DFT results

| formula | symmetry | case | method | remark | result |
|---|---|---|---|---|---|
| LiP3 | P3112 | - | r²SCAN+rVV10 | - | net moment 0.00 μB per atom |
| Cu₂BeSiS₄ | I4̄ | (112) surface plane, against: water | band alignment (HSE06, as a correction to r²SCAN+rVV10) | from the mean of two faces 0.9 eV apart; a learned potential puts a cut that couldn't be used 0.11 J/m² lower | margin for making hydrogen at pH 7 by HSE06 -0.05 eV; margin for making oxygen at pH 7 by HSE06 1.81 eV; limiting margin for splitting neutral water by HSE06 at the most stable face -0.05 eV |